{"compound": "C₂H₂* → 2 CH* on Ir(111)", "method": "optB88-vdW//rev-vdW-DF2", "remark": "the same calculation in rev-vdW-DF2 missed its lab check", "ETS − EIS, with the adsorbed reactant as initial state [eV]": 0.67, "Ea,app (from the gas-phase reactant) [eV]": -2.22}
{"compound": "surface reaction CHNH_ads → CNH_ads + H_ads on CoSi₂(110), Co/Si termination", "method": "optB88-vdW//rev-vdW-DF2", "remark": "the same calculation in rev-vdW-DF2 missed its lab check", "ETS − EIS, with the adsorbed reactant as initial state [eV]": 1.48}
{"compound": "the reaction MoO2(NH2)Br* → MoO2(NH)Br* + H* on Mo/N-terminated β-Mo2N(001)", "method": "rev-vdW-DF2", "remark": "this method missed its lab check", "ETS − EIS, with the adsorbed reactant as initial state [eV]": 1.52}
{"compound": "CNH₂* → NH₂* + C* on Ni/Si-terminated NiSi(111)", "method": "RPBE//rev-vdW-DF2", "ETS − EIS, with the adsorbed reactant as initial state [eV]": 0.79}
{"compound": "CH₃CH₂CH₂* dissociation to CH₃CHCH₂* + H* at the (111) surface of rhodium", "method": "optB88-vdW//rev-vdW-DF2", "remark": "the same calculation in rev-vdW-DF2 missed its lab check", "ETS − EIS, with the adsorbed reactant as initial state [eV]": 0.37}
{"compound": "reaction Al(CH3CH(CH2)CH3)3* → Al(CH3CH(CH2)CH3)2* + CH3CH(CH2)CH3* on Al-terminated γ-TiAl(110)", "method": "r²SCAN+rVV10//rev-vdW-DF2", "remark": "the same calculation in rev-vdW-DF2 missed its lab check; the slab's lower magnetic state isn't used", "ETS − EIS, with the adsorbed reactant as initial state [eV]": 0.12, "Ea,app (from the gas-phase reactant) [eV]": -1.17}
{"compound": "the reaction CH2CCCCH* → CHCCCCH* + H* on Mo(110)", "method": "optB88-vdW//rev-vdW-DF2", "remark": "the same calculation in rev-vdW-DF2 missed its lab check", "ETS − EIS, with the adsorbed reactant as initial state [eV]": 0.67}
{"compound": "dissociation of MoO₂Cl₂* into MoO₂Cl* and Cl* on the Si-terminated (112) surface of tetragonal MoSi₂ precovered with 4.8 Cl atoms/nm²", "system": "slab area 1.24 × 10⁻¹⁴ cm² per cell", "method": "RPBE//rev-vdW-DF2", "remark": "the surface itself rearranges; the layer rearranges into a higher form than its reference, and a lower one may exist; the reactant is unbound in this method, so this means little", "ETS − EIS, with the adsorbed reactant as initial state [eV]": 0.07}
{"compound": "AlH₂I* → AlH₂* + I* on the Al-terminated θ-CuAl₂(001) surface", "method": "rev-vdW-DF2", "remark": "this method missed its lab check", "ETS − EIS, with the adsorbed reactant as initial state [eV]": 0.12, "Ea,app (from the gas-phase reactant) [eV]": -1.81}
{"compound": "reaction RuO(dmbd)* → RuO* + dmbd* on Ru(10-11)", "system": "dmbd: 2,3-dimethylbutadiene", "method": "r²SCAN+rVV10//rev-vdW-DF2", "remark": "the same calculation in rev-vdW-DF2 missed its lab check; the barrier may be far too high, as the path may not begin at the reactant's lowest pose; an earlier saddle may be higher; only an estimate, as no saddle converged", "ETS − EIS, with the adsorbed reactant as initial state [eV]": 1.45}
{"compound": "reaction IrCp(CO)2* → Ir(cyclo[CCHCHCHCH])(CO)2* + H* on Si-terminated IrSi(011) (axes b < a < c)", "method": "r²SCAN+rVV10//rev-vdW-DF2", "remark": "the same calculation in rev-vdW-DF2 missed its lab check", "ETS − EIS, with the adsorbed reactant as initial state [eV]": 1.05, "Ea,app (from the gas-phase reactant) [eV]": -1.69}
{"compound": "reaction dmap* → CH3N(CH3)CH2C(CH3)O* + H* on Ni-terminated δ-Ni2Si(100) (axes b < a < c)", "system": "dmap: 1-dimethylamino-2-propoxide", "method": "RPBE//rev-vdW-DF2", "ETS − EIS, with the adsorbed reactant as initial state [eV]": 1.19}
{"compound": "reaction star-C4* → CCC* + C* on Ru/Si-terminated CsCl-type RuSi(110)", "system": "star-C4: three bare carbon atoms around a fourth", "method": "RPBE//rev-vdW-DF2", "ETS − EIS, with the adsorbed reactant as initial state [eV]": 1.26}
{"compound": "SiF₂CH₃* → CH₃* + SiF₂* on Co/Si-terminated CoSi(100)", "method": "rev-vdW-DF2", "remark": "this method missed its lab check", "ETS − EIS, with the adsorbed reactant as initial state [eV]": 0.75}
{"compound": "splitting of CHNH* into CH* and NH* on the C54-TiSi₂(111) surface with silicon as the outermost layer", "method": "r²SCAN+rVV10//rev-vdW-DF2", "remark": "the same calculation in rev-vdW-DF2 missed its lab check; the surface itself rearranges", "ETS − EIS, with the adsorbed reactant as initial state [eV]": 1.05}
{"compound": "reaction Pt(MeCp)(CH3)* → Pt(MeCp)* + CH3* on Si-terminated PtSi(011) (axes b < a < c)", "method": "optB88-vdW//rev-vdW-DF2", "remark": "the same calculation in rev-vdW-DF2 missed its lab check", "ETS − EIS, with the adsorbed reactant as initial state [eV]": 0.23}